{"compound": "dimerized Ge(100)-(2×1) surface saturated with one H atom per dimer atom", "system": "reaction Ge-H* + SnCl4 → Ge-Cl* + SnHCl3, 1.28 nm² supercell", "method": "r2SCAN+rVV10", "Ge–Cl separation at the saddle point for the bond that forms [Å]": 2.74, "Sn–H separation at the saddle point for the bond that forms [Å]": 1.82, "Ge–H separation at the saddle point for the bond that breaks [Å]": 1.87, "Sn–Cl separation at the saddle point for the bond that breaks [Å]": 2.59, "lower bound on the imaginary frequency along the reaction coordinate at the transition state [cm-1]": 106, "ZPE contribution to the energy of the transition state measured from the separated reactants [eV]": -0.02}